Computed values

Formula; Symmetry; Case; Functional; Remark; Result
m-HfO2; -; complex of a tungsten-for-hafnium substitution and a vacancy on the oxygen sublattice, charge +1, spin 1/2, on the O site with 4 Hf at a mean 2.20 Å, about C1 symmetry, nucleus: Hf with 6 O at 2.00 to 2.23 Å, 3.48 Å from the atom with the most spin; PBEsol on HSE06 geometries; -; Voronoi spin population of the atom 0.003 electrons
gas-phase ion-pair formation e⁻ + Co(CO)2(NO)(SMe2) → Co(CO)(NO)(SMe2)⁻ + CO⁺ + e⁻; -; -; B2GP-PLYP-D3(BJ)//ωB97X-D3(BJ); not checked against measurements; thermodynamic energy threshold E_thr at 0 K 15.01 eV
reaction Ti(CH3)2Cp2* → Ti(CH3)2(Cp)* + (Cp)* on Si-terminated TiSi(210) (axes b < c < a); -; -; harmonic transition-state theory on r2SCAN+rVV10//rev-vdW-DF2; "the same calculation in rev-vdW-DF2 missed its lab check on barriers; DFT didn't follow the whole path; the saddle is mainly another motion than the bond's breaking"; "log10 k_fwd (s⁻¹) at 200 °C -1.3; log10 k_fwd (s⁻¹) at 300 °C 1.2; log10 k_fwd (s⁻¹) at 400 °C 3.0; log10(k_rev/s⁻¹) at 300 °C, per site at unit coverages -7.6; log10 of the reaction probability per gas-surface collision at 300 °C -7.0"
zinc-blende GaAs; F-43m; complex of an oxygen-for-arsenic substitution and an interstitial hydrogen atom, charge +1, spin 1/2, about Cs symmetry, nucleus: As with 4 Ga at 2.45 to 2.46 Å, 2.45 Å from the atom with the most spin; PBEsol on HSE06 geometries; this charge is never the stable one; "⁷⁵As nuclear quadrupole coupling constant 16.3 MHz; Voronoi spin population of the atom 0.042 electrons"
OH⁻-mediated Ge–Si bond scission in the SiGe model cluster GeH2(SiH3)-SiH3 in water; -; 6 further explicit waters, etchant at 1 mol/L, direct path with no adduct; ωB97M-V/C-PCM//B3LYP-D4; "this method missed its lab check; no saddle was found, so a constrained structure stands in for it"; TS1 Gibbs energy minus the sum of the isolated reactant Gibbs energies (Ge-O formation, Ge-Si scission, T = 25 °C) 119.5 kJ/mol
gaseous Ge(OH); -; name: hydroxogermanium; binary-encounter-Bethe (BEB) theory on G0W0 levels//ωB97X-D3(BJ); not checked against measurements; "electron-impact TICS at 50 eV 5.85 Å²; electron-impact TICS at 70 eV 5.95 Å²; electron-impact TICS at 100 eV 5.64 Å²; electron-impact TICS at 200 eV 4.35 Å²; electron-impact TICS at 500 eV 2.52 Å²; electron-impact TICS at 1000 eV 1.52 Å²"
ZnO (P63mc) with Tl on 6.25% of the Zn sites (2.6×10²¹ cm⁻³); -; periodic array of neutral dopants, at the undoped r2SCAN lattice, no spin-orbit coupling; LAK on r2SCAN geometries; not checked against measurements; "electron Fermi energy (E_F − E_c) from the unperturbed host band structure at the same carrier concentration 1.737 eV; rigid-band density of states at the Fermi level of the undoped host at the same electron concentration 3.3e+21 per eV per cm³"
TiSi2O6 (amorphous); -; one Xe atom; rev-vdW-DF2 on r2SCAN+rVV10 geometries; "not checked against measurements; a learned potential made the glass"; activation energy for permeation, from the gas phase to the top of the easiest path through the glass (median of 5 cells) 2.71 eV
thermal ALD of TiSi2 on Si/Ti-terminated C54-structured TiSi2(131) (a < b < c) with the dosing sequence Ti(N(CH3)2)4 → SiH2Cl2; -; doses: 10 Pa for 2 s then 100 Pa for 10 s, with 5 s purges; a mean-field microkinetic model on optB88-vdW//rev-vdW-DF2 (worse than guessing on published processes); "this model missed its lab check; the model has no sink for the precursor's carbon, so any that stays limits growth; saturation is unsure, as dense layers rebuild the surface; no growth of TiSi2, with solid SiC favoured; that may be false, as this functional puts deposition too far uphill"; "net Si gain per ALD cycle at a substrate temperature of 100 °C 0.00 atoms/nm²; net Ti gain per ALD cycle at a substrate temperature of 100 °C 0.00 atoms/nm²"
Ge wet-etch step modeled by Ge-Ge cleavage of the GeH2(GeH3)-GeH3 cluster with F⁻(aq); -; 4 further explicit waters, etchant at 1 mol/L, direct path with no adduct; ωB97M-V/SMD//B3LYP-D4; this method missed its lab check; "Gibbs free energy of association of the separated reactants into the reactant complex at 25 °C 20.3 kJ/mol; relative free energy of intermediate 1 from the separated reactants, bond broken and center carrying a new group, 25 °C 130.4 kJ/mol; G(INT2) − G(separated reactants) at 25 °C (bond broken, new group on the center) 132.3 kJ/mol; Gibbs free energy of TS3 (H transfer) relative to the separated reactants at 25 °C 153.9 kJ/mol; relative free energy of the product complex (PC) at 25 °C, with the sum of the isolated reactants set to zero 54.6 kJ/mol"
amorphous Ga-Zn oxide (Ga:Zn = 2:1); -; "Zn atom (with a share of the trapped electrons; neighbours O at 1.95, 1.96 and 2.04 Å; nearest metal Ga at 2.33 Å; 3.9 Å from the defect) at interstitial H (charge -1; as a hydroxyl; nearest metals Zn at 2.3 Å, Ga at 2.4 Å, Zn at 2.9 Å, Ga at 2.9 Å and Ga at 3.1 Å)"; r2SCAN ΔSCF; "not checked against measurements; a learned potential made the glass; metals trap two of the electrons; includes a lasting rearrangement of the glass; without the cell's charged background, about 0.2 eV higher per unit of positive charge"; XPS chemical shift ΔE_b of the Zn 2p level relative to its mean in the defect-free film -0.75 eV
SiO2 on Si0.5Ge0.5(001) strained to Si; -; Si dangling bond (backed by two Si and one Ge, a centre of the Pb family) near the interface, 0.9 Å into the Si0.5Ge0.5 from interface 1, total charge 0, reaction: Si• + H2O → Si-OH + H; HSE06 hybrid DFT; "one path at one site in one model; the bonds that change differ from those named; the released atom ends up bonded, not free; may include a change elsewhere in the stack; not checked against measurements"; "transition-state energy, E_TS, with the bare neutral dangling bond and H2O in the gas phase as the energy zero 0.89 eV; ΔE_FS vs. DB⁰ + H2O(g) -0.26 eV"